| crystal | space group | theory | result |
|---|---|---|---|
| cubic ordered Ga₀.₈₇₅Al₀.₁₂₅Sb | F4̄3m | r²SCAN + spin-orbit coupling | spin-orbit split-off energy 0.70 eV; valence-band spin splitting Δ_v 0.00 meV; spin splitting of the conduction band 0.00 meV |
| cubic Zn₆Ca₁₂Sr | Im3̄ | DFT-r2SCAN | reflectivity for light of wavelength 450 nm 71 %; reflectivity for light of wavelength 550 nm 70 %; reflectivity for light of wavelength 633 nm 74 %; reflectivity for light of wavelength 650 nm 75 % |
| CsV2OS2 | P4/mmm | DFT-r2SCAN | elastic shear modulus 41.9 GPa; E-modulus 102 GPa; Poisson's ratio ν 0.22; density 4.38 g/cm3; bulk modulus 50.6 GPa; A_U 1.7 |
| orthorhombic Al₉Au₂Y₃ | Immm | DFT-r2SCAN | Y 4d PDOS per atom integrated over occupied states 2.3; occupied Y 4d band center relative to the Fermi level -2.37 eV; Au 5d PDOS per atom integrated over occupied states 9.5; occupied Au 5d band center relative to the Fermi level -6.17 eV; Al 3p PDOS per atom integrated over occupied states 2.3; occupied Al 3p band center relative to the Fermi level -3.60 eV |
| rhombohedral Er₃DyNa₄Se₈ | R3̄m | r²SCAN+rVV10 | in-plane electron effective mass m*_ab 0.45 m_e; m_e* along c 0.69 m_e |
| Mn23FeO32 | P-1 | r²SCAN+U | μ_0M_s 0.35 T |
| cubic ZnPtScY | F4̄3m | DFT-r2SCAN | L* 69; redness (a*) 11; b* value 21; chroma C* 24 |
| TiMoF6 | C2/m | r²SCAN+U | avg. spin mag. moment per Ti (own + induced) 1 μ_B; avg. spin mag. moment per Mo (own + induced) 3 μ_B |